Simulation summary

crystal & space group & case & functional & remark & result \\
\hline
tetragonal ScHfZnSn & P4mm & - & r2SCAN & - & basal-plane resistivity scaling figure of merit (ρ0λ) 11.22 10⁻¹⁶ Ω m²; ρ0λ along c 18.54 10⁻¹⁶ Ω m² \\
orthorhombic CaLaNi₂Si₄ & Amm2 & (100) plane strained biaxially by +3% & r2SCAN & - & distance from Si to its farthest first-shell neighbor 2.475 Å; relative change in the (100) interplanar spacing -1.807 % \\
tetragonal Pt₃Cu & I4/mmm & - & rSCAN & - & density of states within about 0.2 eV of the Fermi energy 1.207 states/eV per atom; energy difference ΔE with respect to the Cmmm phase 42.40 meV/atom \\
TaAsO & P21/c & - & PBEsol & - & length of lattice vector a 6.095 Å; b lattice parameter 5.636 Å; lattice parameter c 5.376 Å; density ρ 9.924 g/cc; mean NN distance 2.207 Å; β (conventional cell) 99.83 degrees \\
Mg4S2SeTe & Cm & - & HSE06 & - & enthalpy of formation -1.36 eV/atom \\
trigonal GaB₃As₄ & P3̄m1 & - & PBEsol & - & density of states within about 0.2 eV of the Fermi energy 0.281 states/eV per atom \\
Li3Ru & P63/mmc & - & SOGGA & - & density of states within about 0.2 eV of the Fermi energy 0.899 states/eV per atom; DOS spin polarization near EF -37.33 %; largest local spin magnetic moment μ_spin 0.650 μB \\
tetragonal Ag₂GaBO₄ & I4̄ & (001) plane strained biaxially by +0.75% & mBJ & - & calculated lowest direct bandgap 2.208 eV \\
rhombohedral Mg₂Zn₃SSe₄ & R3m & - & PBEsol & - & K0 59 GPa \\
NbV2C & Cmcm & - & vdW-DF3-opt1 & - & enthalpy of formation -0.42 eV/atom \\
cubic Fr₂KYCl₆ & Fm3̄m & - & r2SCAN+SOC & doubtful & hole conductivity effective mass (directional harmonic mean) 2.572 mₑ \\
tetragonal PtS & - & uniaxial strain ε = +1% along [100] & r2SCAN & without LO-TO splitting & top zone-centre optical mode 473 cm-1 \\